Calculated properties

| Formula | Space group | Case | Method | Remark | Result |
|---|---|---|---|---|---|
| tetragonal Be₂CuAg₃Si₂Se₈ | P4̄, #81 | donors: 10, acceptors: 10, bias: 0.3 | Kwant, on bands from HSE06 with spin-orbit coupling | - | tunnelling current at a reverse bias of 0.3 V 2.5 log₁₀ of A/cm²; zero-bias tunneling resistance -2.3 log₁₀ of Ω cm²; tunnel diode peak current density J_P 0.8 log₁₀ of A/cm² |
| orthorhombic Hf₂YbSrO₆ | Pmn2₁, #31 | - | r2SCAN | - | average volume per atom 13.2 Å^3/atom |
| tetragonal YI₂ | I4/mmm, #139 | - | rev-vdW-DF2 | - | heat of formation -1.22 eV/atom |
| BeGa2O4 | Pnma | - | HSEsol | - | calculated minimum direct band gap 4.95 eV; ρ 4.68 g/cc; formation energy with respect to competing phases 46 meV atom⁻¹ |
| triclinic B₂P₂O₇F₂ | P1, #1 | - | r2SCAN, of the electrons alone, at long wavelengths | - | optical birefringence 0.055; refractive index n 1.522 |
| orthorhombic MnCaSiS₄ | Ama2, #40 | - | r2SCAN | - | magnetization M 0.00 μB/atom |
| ZrNiAl-type RuHfP | - | - | a calculation of the electrons' pair interaction (RPA screening on LDA's bands) | - | screened Coulomb interaction parameter μ 0.38 |
| rhombohedral NaSbTe₂ | R3̄m, #166 | - | HSE06, on the structure from r2SCAN+rVV10 | - | high-frequency dielectric constant (HSE06) 14.06 |
| KInSb3P | Pnma | - | r2SCAN | - | heat of formation -0.28 eV/atom |
| hexagonal Ni₂Co₃Fe | P6̄2m, #189 | - | phonons alone in PBEsol, with the spins held in order, at 300 K | - | phonon-limited electrical resistivity at room temperature 3.11 μΩ·cm; phonon-limited electron mean free path at room temperature 58.6 nm |
| trigonal UCaF₆ | P31m, #157 | - | r2SCAN+U | the magnetic order is undecided | magnetization M 0.25 μB/atom |
| orthorhombic AgLaCaSeS₂(001) | Imm2, #44 | - | r2SCAN | - | surface energy γ 0.50 J/m2 |
| triclinic Al₃Cs₃OSe₄S | P1̄, #2 | temperature: 300 | r2SCAN | - | r2SCAN BTE lattice thermal conductivity along c at room temperature 0.70 W/(m·K) |
| rhombohedral trifluorochlorosilane (SiClF₃) | R3m, #160 | (101̄4) surface plane | r2SCAN+rVV10 | - | surface energy γ 0.11 J/m2 |
| AgZnAuI4 | I-4 | (101) surface | r2SCAN | - | surface energy γ 0.04 J/m2 |
| orthorhombic BiCs | P2₁2₁2₁, #19 | - | r2SCAN+rVV10 | - | shear modulus of elasticity 4 GPa; E 12 GPa |
| tetragonal Be₂LiBO₄ | I4̄, #82 | temperature: 300, mass of: Li, mass: 21.0 | Boltzmann equation in r2SCAN, with Li's mass set to 21 | - | off-diagonal share of the phonon thermal conductivity at room temperature from r2SCAN Boltzmann transport with one atomic species assigned a different mass 0.38 %; four-phonon contribution to the total scattering rate of heat-carrying phonons at room temperature with one element's mass modified (BTE, r2SCAN) 2.1 %; Λ_50 at room temperature (phonon BTE, r2SCAN, mass of one element changed) 116.6 nm; κ_L along a at room temperature (BTE, r2SCAN, one element's mass modified) 61.86 W/(m·K); phonon thermal conductivity along the b axis at room temperature from r²SCAN Boltzmann transport calculations with the mass of one atomic species modified 61.86 W/(m·K); κ_L along c at room temperature (r2SCAN BTE, mass of one atomic species changed) 59.69 W/(m·K) |
| trigonal Ti₂HfBa₃O₉ | P3̄m1, #164 | - | r2SCAN | without LO-TO splitting | top zone-centre optical mode 778 cm⁻¹ |
| Mg4Cu20CdZn15 | R-3m | - | r2SCAN | - | ratio of the second-largest to the largest principal plasma energy 1; solar absorptance of a flat surface 18 %; T_vis (daylight, 10 nm thick film) 59 %; plasmonic quality factor −ε_1/ε_2 at 633 nm 8.34; R(633 nm) 94 %; reflectance contrast between polarisations at 633 nm 0 points |
| NaTaO2 | R3m | - | r2SCAN | - | ρ 8.96 g/cc; crystal binding energy relative to isolated atoms 6.09 eV/atom |
| Zn2PtO4 | Cmmm | - | Boltzmann equation in r2SCAN | - | proportion of κ_L due to wave-like phonon tunnelling at room temperature (Boltzmann equation, r2SCAN) 8.56 %; ratio of κ_L in the most conductive direction to that in the least conductive at room temperature (Boltzmann transport, r²SCAN) 3.00; 300 K lattice thermal conductivity (LTC) in the lowest-κ direction from r2SCAN Boltzmann transport calculations 2.70 W/(m·K); ⟨Γ/ω⟩ (phonon BTE, r2SCAN, 300 K) 7.58 %; κ_l,avg at room temperature (r²SCAN) 4.8 W/(m·K) |
| Rb2TiO3 | Cmce | - | r2SCAN+U | - | average volume per atom 20.0 Å^3/atom |
| orthorhombic BiAgNa₂ | Cmcm, #63 | temperature: 600, bands: hse06, carriers: electrons, doping: 19 | strained cells' stresses (r2SCAN+rVV10) | - | P-wave modulus M as provided to AMSET 46 GPa |
| hexagonal BiMg₃N | P6₃/mmc, #194 | - | r2SCAN | - | shear modulus of elasticity 53 GPa; E 129 GPa |